According to MACE-MPA-0 (machine-learned potential), Au₄Pd₃ (Immm, #71) has a B_0 of 142 GPa. According to PET-OMAD-S (machine-learned potential), AuGaMg₂Sr (I4mm, #107) has a B_0 of 46 GPa. At the PBEsol level, AsSc₂Se (P6₃/mmc, #194) shows a B_0 of 91 GPa. According to rVV10, Al4SeS5 (Cm) has a B_0 of 43 GPa. According to PET-OMAD-S (machine-learned potential), TiV5 (P2/m) has a B_0 of 150 GPa. According to SevenNet-0 (machine-learned potential), Fe₃In₂Si₃ (P1̄, #2) has a B_0 of 149 GPa. According to PBEsol, YFe4P12 (Im-3) has a B_0 of 175 GPa. In the lab, it shows a bulk modulus of 144 GPa (filled skutterudite). According to PBEsol, AlNbRhRu (P4mm, #99) has a B_0 of 228 GPa.